First-principles data

## Ti5CuSb2 (C2/c), neutral Ti vacancy (15-fold site), 32-atom cell
GGA-PBEsol results
density of states within about 0.4 eV of the Fermi level: 1.177 states/eV per atom

## TaV4Ni (Cmmm)
r²SCAN-L results
calculated band gap: 0.0 eV

## Zr5Pb3 (P63/mcm), neutral H interstitial, 32-atom cell, Pb-rich
HSE results
remark: doubtful: it includes the strain energy of another functional's geometry
formation energy: -0.3 eV

## Mg3PdAl3SnGe (P-6)
GGA-PBEsol results
bulk modulus: 74 GPa

## ScO (R-3m), (11-20) surface, 9.8 Å film
r²SCAN results
mean distance to the nearest neighbour: 2.031 Å
distance between the film's outermost nuclei: 8.327 Å
shortest distance between two atoms: 2.000 Å

## Mg2PtGaO6 (R3), Cd dopant on a Ga site, site fraction 1/4
OFR2 results
remark: doubtful: it includes the strain energy of another functional's geometry
substitution energy: 3.3 eV

## (010) InAl4As3Sb2 surface (Imm2), film 4.2 angstroms in thickness
GGA-PBEsol results
calculated smallest direct gap: 1.215 eV

## BiSbSe3 (Pmn21), two-dimensional structure, layer count 3
rVV10 results
hole mass (harmonic mean over directions): 0.672 m_e

## Ru5Si3 (Pbam), Fe dopant on a Ru site (next to 7 Ru and 6 Si), site fraction 1/20
BLYP results
spin polarisation near the Fermi level: -6.50 %
net spin moment of the cell: 2.945 μB
largest spin moment on one atom: 2.332 μB

## (110) TaNbVW surface (F-43m), film 9.0 angstroms in thickness
r²SCAN results
density of states within about 0.2 eV of the Fermi level: 1.120 states/eV per atom

## PdCu6Zn (P-6m2), Mn dopant on a Pd site, site fraction 1/6
r²SCAN results
lattice constant a: 5.160 Å
lattice constant c: 4.220 Å
mean distance from the doped site to its 12 nearest neighbours: 2.580 Å
change in volume per atom: -0.083 %

## YOs2Si2 (I4/mmm), neutral antisite Os on the Si sublattice, supercell of 25 atoms
r²SCAN results
density of states within about 0.4 eV of the Fermi level: 0.535 states/eV per atom